{"formula": "four-coordinate vacancy adjacent to Ti and Sc in the polar phase of HfO2 (Δμ(O) = −4.5 eV)", "xc": "VASP (HSE06 single points, Freysoldt)", "remark": "Fermi level 2 eV below the conduction edge", "formation energy E_f [eV]": 2.09}
{"formula": "orthorhombic CuMg2", "sg": "#70", "xc": "r²SCAN", "ρ [g cm⁻³]": 3.52, "ΔE vs. competing phases [meV/atom]": -33, "cohesive energy (E_coh) [eV/atom]": 2.54, "DOS at EF [per eV per atom]": 0.28}
{"formula": "orthorhombic AlY2Ge", "sg": "#38", "case": "(111)-oriented surface", "xc": "GGA-PBE", "γ_surf [J m-2]": 1.09}
{"formula": "BaZnBiSb", "sg": "I4/mmm", "xc": "r²SCAN+rVV10", "net magnetization [Bohr magnetons per atom]": 0.00}
{"formula": "CsPtSb", "sg": "P63/mmc", "case": "(10-12) surface", "xc": "GGA-PBE", "γ_surf [J m-2]": 0.29}
{"formula": "Si: the Si(001) surface with 1 Cl, 1 Ge and 3 Si added, structure 9e5367", "xc": "Our DFT code (PBEsol)", "energy relative to the starting structure [eV]": -1.84}
{"formula": "trigonal Ni3Sb3Te", "sg": "#156", "xc": "r²SCAN", "ΔEf [eV/atom]": -0.22}
{"formula": "SnS:Na (N_Na = 10^18.75 cm⁻³, T_growth = 480 °C, anion share = 1)", "xc": "HSE (33% exact exchange) defect energies in mass action", "remark": "in holes, at the solubility limit", "log10 doping limit (cm⁻³)": 19.72}